DFT results

crystal; system; functional; remark; result
otherwise adsorbate-free Si(001)-(2×1); "reaction BH2* → BH* + H* (decomposition of an adsorbed fragment; the group's H moves to a surface Si atom that is three or more bonds from its site, and its B atom bonds to a surface Si atom that is two bonds from its site) at the two atoms of one dimer (Si-BH2 and Ge-H), 2.36 nm² simulation cell"; transition-state theory on rev-vdW-DF2//r2SCAN+rVV10; "r2SCAN+rVV10 missed its lab check on barriers; the starting surface may have a lower form"; "log k (base 10, s⁻¹), 400 °C 5.0; log k (base 10, s⁻¹), 600 °C 6.6; log k (base 10, s⁻¹), 800 °C 7.7; log k (base 10, s⁻¹), 1000 °C 8.4"
Si(001)-(2×1):H surface with SB steps of the nonrebonded type, bare only at the reaction site; "reaction AsH2* + H* → AsH* + H2(g) (elimination from an adsorbed fragment; the group's H leaves with the other site's H, and its As atom bonds to that site) at two neighbouring atoms of a step's edge (Si-AsH2 and Si-H), 4.73 nm² simulation cell"; transition-state theory on r2SCAN+rVV10; not checked against measurements; "base-10 logarithm of the rate constant (s⁻¹) at 400 °C, with the start of the path as the reference state -0.7; base-10 logarithm of the rate constant (s⁻¹) at 600 °C, with the start of the path as the reference state 2.7; base-10 logarithm of the rate constant (s⁻¹) at 800 °C, with the start of the path as the reference state 4.8; base-10 logarithm of the rate constant (s⁻¹) at 1000 °C, with the start of the path as the reference state 6.3"